{"formula": "initially clean Pd(111) after adsorption of 22.9 F atoms per nm²", "case": "0.79 nm² supercell", "xc": "r²SCAN+rVV10", "remark": "a rebuilt layer, which a real surface needn't reach; r2SCAN+rVV10's magnetism here may be an artefact", "mean Bader charge before the modification (surface Pd bonded to 1 F of the added atoms) [e]": 0.01, "mean Bader charge after the modification (surface Pd bonded to 1 F of the added atoms) [e]": 0.20, "mean length of the intact back bonds to Pd before the modification (surface Pd bonded to 1 F of the added atoms) [Å]": 2.751, "mean length of the intact back bonds to Pd after the modification (surface Pd bonded to 1 F of the added atoms) [Å]": 2.797}
{"formula": "amorphous Ga2O3 (a-Ga2O3)", "case": "Ga atom (bonded to 4 O at 1.81 to 1.86 Å), no defects, quench #5", "xc": "HSE06 on r²SCAN geometries", "remark": "such values missed their lab check; a learned potential made the glass", "quadrupole coupling C_Q of ⁷¹Ga [MHz]": 11.4}
{"formula": "initially bare Cu(111), then modified (added I: 6.1 per nm²)", "case": "recoil ejection of I from the surface, kick along the outward normal to the I atom, which has 3 I-Cu bonds to the surface and is outermost, 0.66 nm² cell at 0 K", "xc": "r²SCAN molecular dynamics", "remark": "this method missed its lab check on differences between elements' cohesive energies; may be off, as the trajectory didn't conserve energy well; from the kinematics of one elastic head-on hit from behind, so not a sputtering threshold", "minimum He ion energy to give the threshold recoil [eV]": 25.7, "minimum Ne ion energy to give the threshold recoil [eV]": 6.43, "minimum Ar ion energy to give the threshold recoil [eV]": 4.18, "minimum Kr ion energy to give the threshold recoil [eV]": 3.18, "minimum Xe ion energy to give the threshold recoil [eV]": 3.05, "minimum electron energy to give the threshold recoil [keV]": 153}
{"formula": "As2Se3", "sg": "C2/m", "case": "Ca on As's site, on the 4i site with 6 Se neighbours at a mean 2.68 Å, with the pure elements as reservoirs", "xc": "rev-vdW-DF2 with HSE06 band edges", "remark": "not checked against measurements", "formation energy with Fermi level in mid gap [eV]": -3.27, "most stable charge with Fermi level in mid gap [e]": -1}
{"formula": "amorphous In-Ga oxide (In:Ga = 1:5)", "case": "O atom (bonded to 1 In and 2 Ga; 3.68 Å from the defect) at interstitial H (charge -1; as H on metal; nearest metals Ga at 1.6 Å, Ga at 1.7 Å, Ga at 2.7 Å, Ga at 3.1 Å and Ga at 3.1 Å)", "xc": "HSE06 on r²SCAN geometries", "remark": "such values missed their lab check; a learned potential made the glass; usually not the lowest form at this charge", "quadrupole coupling C_Q of ¹⁷O [MHz]": 5.64}
{"formula": "B1 magnesium oxide", "case": "Cd_Mg defect, charge +1, spin 1/2, about D2h symmetry, nucleus: Cd with 6 O at 2.14 to 2.22 Å, part of the defect, 2.14 Å from the atom with the most spin", "xc": "DD-PBE0 on HSE06 geometries", "net spin on the atom (in its Voronoi cell) [electrons]": 0.124}
{"formula": "In-Zn-O in the amorphous phase (In:Zn at. ratio 1:2)", "case": "O atom (bonded to 1 In and 2 Zn; 3.83 Å from the defect) at interstitial H (charge +1; as a hydroxyl; nearest metals Zn at 2.5 Å, Zn at 2.5 Å, Zn at 2.7 Å, Zn at 2.7 Å and In at 2.8 Å)", "xc": "r2SCAN meta-GGA", "remark": "not checked against measurements; a learned potential made the glass; without the cell's charged background, about 0.2 eV higher per unit of positive charge; with the core hole its sign may differ", "initial-state O 1s binding-energy shift (relative to its element's mean in the defect-free film) [eV]": -0.23, "initial-state O 1s binding-energy shift (relative to the same atom without the defect) [eV]": 0.07}
{"formula": "splitting of an acac ligand from adsorbed Ir(acac)3, giving adsorbed Ir(acac)2 and co-adsorbed acac, on the iridium (111) surface precovered with 3.1 C2H5 per square nanometre", "case": "1.61 nm² cell, acac: acetylacetonate", "xc": "r²SCAN+rVV10//rev-vdW-DF2", "remark": "the same calculation in rev-vdW-DF2 missed its lab check on clean surfaces' barriers; any barrier to entering the layer is left out; DFT didn't follow the whole path", "energy of the transition state relative to the gas-phase reactant [eV]": -0.56}